Computed values

formula & symmetry & functional & remark & result \\
\hline
monoclinic Zn$_{3}$B$_{2}$O$_{6}$ & - & r2SCAN & - & formation energy -2.08 eV per atom \\
SnInBa$_{2}$ & P2$_{1}$/m & r2SCAN & - & mean Bader basin volume (Ba) 33.8 Å³; mean Bader basin volume (In) 45.8 Å³; mean Bader basin volume (Sn) 50.3 Å³ \\
Pt$_{2}$ScSi$_{3}$ & C2/m & r2SCAN & - & interband ε2 (3 eV) 18; interband ε2 (5 eV) 9.0 \\
Bi$_{6}$PtPd & R$\bar{3}$ & r2SCAN+rVV10 & - & states at the Fermi level per eV per atom of its element (Pd 4d) 0.14; states at the Fermi level per eV per atom of its element (Pt 5d) 0.18; states at the Fermi level per eV per atom of its element (Bi 6s) 0.034; states at the Fermi level per eV per atom of its element (Bi 6p) 0.54 \\
In$_{2}$La & Imma & r2SCAN & - & shear modulus 32.7 GPa; Young's modulus 82.4 GPa; Poisson ratio 0.26; density 7.17 g/cm³; hydrostatic bulk modulus 57.0 GPa; universal anisotropy index 0.28 \\
Au$_{8}$CuMg$_{2}$ & Immm & r2SCAN & - & unscreened plasma energy of free electrons 6.34 eV; least unscreened plasma energy over polarisations 5.63 eV; plasmonic quality −ε1/ε2 at 633 nm 1.7; sunlight absorbed by an opaque piece 23 %; daylight through a 10 nm film 37 %; width of hyperbolic range 0.00 eV \\
MnAgTl$_{2}$Br$_{5}$ & Cmc2$_{1}$ & r2SCAN+U+rVV10 & - & computed band gap 2.68 eV \\
CuMgSr & P$\bar{6}$2m & r2SCAN & metallic, and in good metals electrons carry most of the heat & bulk over shear modulus 2.60; longitudinal sound speed 3.73 km/s; transverse sound speed 1.88 km/s; mean sound speed 2.11 km/s; Debye temperature 213 K; minimum lattice thermal conductivity 0.48 W/(m K) \\